{"compound": "tetragonal TiNi2Al5", "space_group": "I4/mmm", "method": "r2SCAN", "volume per atom [Å3/atom]": 13.7}